DFT results

A surface Hf atom (bonded to 4 F and 4 O; 2.2 Å below the adsorbate-free surface's top heavy atom) beside intact adsorbed PH3 on fluorinated monoclinic HfO₂(-111) with a surface F density of 18.3 × 10¹⁴ cm⁻² (coverage 0.76 per nm²) was studied in PBEsol ΔSCF on r2SCAN+rVV10 geometries (remark: its lab check passed, but had no case like this; the surface is metastable, as it has a lower form; its calibration, in a metal, may not carry over; a bond of the surface opens; less sure for a transition metal in a compound), where its core-level Hf 4f7/2 binding energy (from the vacuum level of the adsorbate-free surface, calibrated to one measured line) equals 24.25 eV.

V_Se+Cl near the a-HfO₂/1L-WSe₂ interface (1.6 Å into the monolayer WSe2 from interface 1) was studied in HSE06+D3(BJ) (remark: one site in one model), where its net spin moment (charge state 0) equals 1 μB, its length of the Cl atom's shortest bond, to W (charge state 0) equals 2.507 Å, its intrinsic atomic orbital (IAO) charge of the Cl atom (charge state 0) equals -0.22 e and its largest Hirshfeld spin of one atom, on W (charge state 0) equals 0.68 μB.

the AlCl₃/Al₃Sc(111) adsorption system (Al/Sc-terminated, 16.4 Al/nm² preadsorbed) (1.16 nm² cell) was studied in rev-vdW-DF2 (remark: this method missed its lab check on clean surfaces; the surface itself rearranges; an adsorbed state may be short-lived), where its adsorption energy (negative if bound) equals -1.84 eV and its change in adsorption energy from the clean surface (positive if weaker) equals -0.04 eV.

An O atom (bonded to 3 Ga; 3.44 Å from the defect) at an O vacancy (charge +2; the missing O was bonded to 3 Ga; nearest metals Ga at 1.6 Å, Ga at 2.5 Å, Ga at 2.7 Å, Ga at 3.2 Å and Ga at 3.3 Å) in Ga₂O₃ with an amorphous structure was studied in r2SCAN (remark: such values missed their lab check; a learned potential made the glass), where its quadrupole coupling C_Q of ¹⁷O equals 7.00 MHz and its field-gradient asymmetry η equals 0.32.

the product complex for the gas-phase protonolysis reaction Hf(CH₃O)₃F + HF → Hf(CH₃O)₂F₂ + CH₃OH (singlet) was studied in ωB97M-V//ωB97X-D3(BJ) (remark: not checked against measurements), where its enthalpy at 298 K relative to the separated reactants equals -111.8 kJ/mol.

Within r2SCAN-D4//ωB97X-D3(BJ), the product complex of the gas-phase ligand exchange SiHCl(CH3)2 + Al(CH3)3 → SiH(CH3)3 + Al(CH3)2Cl (singlet) (remark: not checked against measurements) is found to have an enthalpy at 298 K relative to the separated reactants of -108.4 kJ/mol.

initially bare Ru(10-10), after adsorbing 4.4 H per nm² (0.92 nm² cell) was studied in rev-vdW-DF2//r2SCAN+rVV10 (remark: its electronic state is in doubt; r2SCAN+rVV10 missed its lab check on level shifts; r2SCAN+rVV10's magnetism here may be an artefact), where its work function equals 5.36 eV and its change in work function from the unmodified surface equals 0.35 eV.

Within PBEsol, Be-doped, O-deficient tetragonal HfO₂ (P42/nmc) with Be on 3.12% of cation sites and compensating vacancies on 1.56% of O sites (clamped to the polar phase's (001) plane at 0% biaxial strain, in its own lowest orientation, one quasi-random Hf31BeO63 cell) (remark: the same calculation in r2SCAN+rVV10 missed its lab check; the tetragonal cell is distorted, and is tetragonal only on average) is found to have an energy relative to the polar Pca21 film of 29.3 meV per formula unit.